DFT results

With DD-RSH-CAM, we obtain for K on Zr's site in HfZrO4 (P21) (an ordered alloy) a (1+/1-) thermodynamic transition level above the valence band edge of 1.90 eV and a (1+/1-) thermodynamic transition level below the conduction band edge of 4.82 eV.
Calculations on W on Hf's site in HfO2 (Pca21) (net spin 1 μB at charge -5 and 0 μB at charge -6) with DD-r2SCAN (remark: one charge is never the lowest (negative U); the same atoms are lower as another defect; an unsure charge correction; the host itself traps this carrier about as well) yield a (5-/6-) thermodynamic transition level above the valence band edge of 6.31 eV and a (5-/6-) thermodynamic transition level below the conduction band edge of 0.56 eV.
Calculations on substitutional gallium on the silicon site adjacent to substitutional gallium on the silicon site in 4H-SiC (most stable geometry for each charge state) with HSE06 (remark: the pair may not be bound; not checked against measurements) yield a (1-/2-) thermodynamic transition level above the valence band edge of 1.09 eV, a shift per unit pressure of the (-1/-2) defect level measured from the valence band edge, ET − EV of 4 meV/GPa and a shift per unit pressure of the (-1/-2) trap depth measured from the conduction band edge, EC − ET of -2 meV/GPa.
Calculations on P on N's site next to interstitial Ga in wurtzite GaN (P63mc) (in its lowest form at each charge) with r2SCAN (remark: not checked against measurements) yield a (3+/1+) thermodynamic transition level above the valence band edge of 1.41 eV, a shift per unit pressure of the (+3/+1) defect level measured from the valence band edge, ET − EV of 11 meV/GPa and a shift per unit pressure of the (+3/+1) trap depth measured from the conduction band edge, EC − ET of 25 meV/GPa.
With HISS, we obtain for an oxygen vacancy adjacent to substitutional zirconium on the gallium site in beta-Ga2O3 (C2/m, #12) (Ga site with 6 O neighbours at a mean 2.00 Å and O site with 3 Ga neighbours at a mean 1.87 Å, magnetic moment 0 μ_B at q = +1 and 1 μ_B at q = 0) (remark: the pair isn't bound at some charges; this method missed its lab check) a (1+/0) thermodynamic transition level above the valence band edge of 4.81 eV and a (1+/0) thermodynamic transition level below the conduction band edge of 0.58 eV.
With HSE06, we obtain for C on Al's site next to La on Al's site in alpha-Al2O3 (R-3c) (in its lowest form at each charge) (remark: not checked against measurements) a (2+/1+) thermodynamic transition level above the valence band edge of 1.13 eV, a shift per unit pressure of the (+2/+1) defect level measured from the valence band edge, ET − EV of 4 meV/GPa and a shift per unit pressure of the (+2/+1) trap depth measured from the conduction band edge, EC − ET of 47 meV/GPa.
Calculations on substitutional magnesium on the zirconium site adjacent to substitutional chlorine on the oxygen site in m-ZrO2 (most stable geometry for each charge state) with r2SCAN (remark: one charge would lose its carrier to a band; not checked against measurements) yield a (1-/2-) thermodynamic transition level above the valence band edge of 4.34 eV, a shift per unit pressure of the (-1/-2) defect level measured from the valence band edge, ET − EV of 17 meV/GPa and a shift per unit pressure of the (-1/-2) trap depth measured from the conduction band edge, EC − ET of -16 meV/GPa.